Simulation summary

HSE06+SOC predicts that electron transport in monoclinic silicon monoarsenide in C2/m, No. 12 has a Seebeck coefficient at 300 K and a carrier concentration of 1e+18 cm⁻³ of -492 μV/K, a Seebeck coefficient at 300 K and a carrier concentration of 1e+19 cm⁻³ of -299 μV/K, a Seebeck coefficient at 300 K and a carrier concentration of 1e+20 cm⁻³ of -144 μV/K and a Seebeck coefficient at 300 K and a carrier concentration of 1e+21 cm⁻³ of -62 μV/K.
r²SCAN+SOC gives electron transport in rhodium monosilicide in P21/c, No. 14 (remark: The undoped crystal's own electrons and holes change the coefficient by 10 μV/K or more up to 10²¹ per cm³ at 300 K, up to 10²¹ at 600 K and up to 10²¹ at 900 K, and the second set's often at heavier doping and lower temperature too. Those values hang on the overlap, and on giving electrons and holes the same relaxation time. HSE06 gives these bands no gap) a Seebeck coefficient at 300 K and a carrier concentration of 1e+18 cm⁻³ of -4 μV/K, a Seebeck coefficient at 300 K and a carrier concentration of 1e+19 cm⁻³ of -4 μV/K, a Seebeck coefficient at 300 K and a carrier concentration of 1e+20 cm⁻³ of -7 μV/K and a Seebeck coefficient at 300 K and a carrier concentration of 1e+21 cm⁻³ of -35 μV/K.
HSE06+SOC predicts that valence-band holes in metaboric acid in P21/c, No. 14 (remark: The holes are so heavy that they may hop rather than move in bands, which the calculation assumes) has a Seebeck coefficient at 300 K and a carrier concentration of 1e+18 cm⁻³ of 791 μV/K, a Seebeck coefficient at 300 K and a carrier concentration of 1e+19 cm⁻³ of 593 μV/K, a Seebeck coefficient at 300 K and a carrier concentration of 1e+20 cm⁻³ of 394 μV/K and a Seebeck coefficient at 300 K and a carrier concentration of 1e+21 cm⁻³ of 195 μV/K.
HSE06+SOC gives electrons in CsNbF6 in R-3 (remark: The electrons are so heavy that they may hop rather than move in bands, which the calculation assumes) a Seebeck coefficient at 300 K and a carrier concentration of 1e+18 cm⁻³ of -826 μV/K, a Seebeck coefficient at 300 K and a carrier concentration of 1e+19 cm⁻³ of -628 μV/K, a Seebeck coefficient at 300 K and a carrier concentration of 1e+20 cm⁻³ of -430 μV/K and a Seebeck coefficient at 300 K and a carrier concentration of 1e+21 cm⁻³ of -230 μV/K.
HSE06+SOC predicts that electrons in Cu3AsO4 in P-43m has a Seebeck coefficient at 300 K and a carrier concentration of 1e+18 cm⁻³ of -358 μV/K, a Seebeck coefficient at 300 K and a carrier concentration of 1e+19 cm⁻³ of -174 μV/K and a Seebeck coefficient at 300 K and a carrier concentration of 1e+20 cm⁻³ of -50 μV/K.
r²SCAN+SOC gives electrons in NaCuSe in P4/nmm (remark: The undoped crystal's own electrons and holes change the coefficient by 10 μV/K or more up to 10¹⁸ per cm³ at 900 K, and the second set's often at heavier doping and lower temperature too. Those values hang on the gap, and on giving electrons and holes the same relaxation time. r2SCAN usually makes a gap too narrow. HSE06 gives these bands a gap of 1.16 eV) a Seebeck coefficient at 300 K and a carrier concentration of 1e+18 cm⁻³ of -230 μV/K, a Seebeck coefficient at 300 K and a carrier concentration of 1e+19 cm⁻³ of -82 μV/K and a Seebeck coefficient at 300 K and a carrier concentration of 1e+20 cm⁻³ of -25 μV/K.
r²SCAN+SOC predicts that electron transport in ordered In0.25Al0.75Te in P63mc, No. 186 (remark: The undoped crystal's own electrons and holes change the coefficient by 10 μV/K or more up to 10¹⁸ per cm³ at 900 K, and the second set's often at heavier doping and lower temperature too. Those values hang on the gap, and on giving electrons and holes the same relaxation time. r2SCAN usually makes a gap too narrow. HSE06 gives these bands a gap of 1.27 eV) has a Seebeck coefficient at 300 K and a carrier concentration of 1e+18 cm⁻³ of -532 μV/K, a Seebeck coefficient at 300 K and a carrier concentration of 1e+19 cm⁻³ of -336 μV/K, a Seebeck coefficient at 300 K and a carrier concentration of 1e+20 cm⁻³ of -158 μV/K and a Seebeck coefficient at 300 K and a carrier concentration of 1e+21 cm⁻³ of -56 μV/K.
r²SCAN+SOC gives valence-band holes in Ga2SiS in I-42d, No. 122 a Seebeck coefficient at 300 K and a carrier concentration of 1e+18 cm⁻³ of 648 μV/K, a Seebeck coefficient at 300 K and a carrier concentration of 1e+19 cm⁻³ of 451 μV/K, a Seebeck coefficient at 300 K and a carrier concentration of 1e+20 cm⁻³ of 259 μV/K and a Seebeck coefficient at 300 K and a carrier concentration of 1e+21 cm⁻³ of 88 μV/K.
r²SCAN+SOC predicts that electrons in brannerite-type MgV2O6 in C2/m has a Seebeck coefficient at 300 K and a carrier concentration of 1e+18 cm⁻³ of -777 μV/K, a Seebeck coefficient at 300 K and a carrier concentration of 1e+19 cm⁻³ of -579 μV/K, a Seebeck coefficient at 300 K and a carrier concentration of 1e+20 cm⁻³ of -381 μV/K and a Seebeck coefficient at 300 K and a carrier concentration of 1e+21 cm⁻³ of -189 μV/K.
r²SCAN+SOC gives electrons in BaAgSb in P63/mmc (remark: The undoped crystal's own electrons and holes change the coefficient by 10 μV/K or more up to 10¹⁸ per cm³ at 300 K, up to 10¹⁹ at 600 K and up to 10²⁰ at 900 K, and the second set's often at heavier doping and lower temperature too. Those values, of which some even have their sign reversed, hang on the gap, and on giving electrons and holes the same relaxation time. r2SCAN usually makes a gap too narrow. HSE06 gives these bands a gap of 0.33 eV) a Seebeck coefficient at 300 K and a carrier concentration of 1e+18 cm⁻³ of -233 μV/K, a Seebeck coefficient at 300 K and a carrier concentration of 1e+19 cm⁻³ of -290 μV/K, a Seebeck coefficient at 300 K and a carrier concentration of 1e+20 cm⁻³ of -121 μV/K and a Seebeck coefficient at 300 K and a carrier concentration of 1e+21 cm⁻³ of -45 μV/K.
r²SCAN+SOC gives electron transport in Sr3Ga3Ge2NbO14 in P321, No. 150 a Seebeck coefficient at 300 K and a carrier concentration of 1e+18 cm⁻³ of -502 μV/K, a Seebeck coefficient at 300 K and a carrier concentration of 1e+19 cm⁻³ of -308 μV/K, a Seebeck coefficient at 300 K and a carrier concentration of 1e+20 cm⁻³ of -145 μV/K and a Seebeck coefficient at 300 K and a carrier concentration of 1e+21 cm⁻³ of -53 μV/K.
HSE06+SOC gives holes in SrLa2S2F4 in I4/mmm a Seebeck coefficient at 300 K and a carrier concentration of 1e+18 cm⁻³ of 519 μV/K, a Seebeck coefficient at 300 K and a carrier concentration of 1e+19 cm⁻³ of 322 μV/K, a Seebeck coefficient at 300 K and a carrier concentration of 1e+20 cm⁻³ of 148 μV/K and a Seebeck coefficient at 300 K and a carrier concentration of 1e+21 cm⁻³ of 30 μV/K.
r²SCAN+SOC gives electrons in Ca3SeO6 in R-3 a Seebeck coefficient at 300 K and a carrier concentration of 1e+18 cm⁻³ of -462 μV/K, a Seebeck coefficient at 300 K and a carrier concentration of 1e+19 cm⁻³ of -268 μV/K, a Seebeck coefficient at 300 K and a carrier concentration of 1e+20 cm⁻³ of -104 μV/K and a Seebeck coefficient at 300 K and a carrier concentration of 1e+21 cm⁻³ of -28 μV/K.
HSE06+SOC predicts that electron transport in ordered GeTe0.25Se0.75 in R3m, No. 160 has a Seebeck coefficient at 300 K and a carrier concentration of 1e+18 cm⁻³ of -347 μV/K, a Seebeck coefficient at 300 K and a carrier concentration of 1e+19 cm⁻³ of -179 μV/K and a Seebeck coefficient at 300 K and a carrier concentration of 1e+20 cm⁻³ of -59 μV/K.
r²SCAN+SOC predicts that electron transport in CaCu2P2 in I4/mmm, No. 139 (remark: The undoped crystal's own electrons and holes change the coefficient by 10 μV/K or more up to 10²¹ per cm³ at 300 K, up to 10²¹ at 600 K and up to 10²¹ at 900 K, and the second set's often at heavier doping and lower temperature too. Those values hang on the overlap, and on giving electrons and holes the same relaxation time. r2SCAN can close a real gap) has a Seebeck coefficient at 300 K and a carrier concentration of 1e+18 cm⁻³ of -10 μV/K, a Seebeck coefficient at 300 K and a carrier concentration of 1e+19 cm⁻³ of -10 μV/K, a Seebeck coefficient at 300 K and a carrier concentration of 1e+20 cm⁻³ of -11 μV/K and a Seebeck coefficient at 300 K and a carrier concentration of 1e+21 cm⁻³ of -17 μV/K.
HSE06+SOC predicts that valence-band holes in ordered Ga0.875Al0.125P in F-43m, No. 216 has a Seebeck coefficient at 300 K and a carrier concentration of 1e+18 cm⁻³ of 514 μV/K, a Seebeck coefficient at 300 K and a carrier concentration of 1e+19 cm⁻³ of 321 μV/K, a Seebeck coefficient at 300 K and a carrier concentration of 1e+20 cm⁻³ of 154 μV/K and a Seebeck coefficient at 300 K and a carrier concentration of 1e+21 cm⁻³ of 45 μV/K.